compound & space group & functional & La-5d N(EF) per eV per La atom & La-4f N(EF) per eV per La atom & Ni-3d N(EF) per eV per Ni atom & Ir-5d N(EF) per eV per Ir atom & Si-3p N(EF) per eV per Si atom \\
\hline
IrNi₃La₂Si₄ & #99 & DFT-r2SCAN & 0.67 & 0.072 & 0.60 & 0.38 & 0.40 \\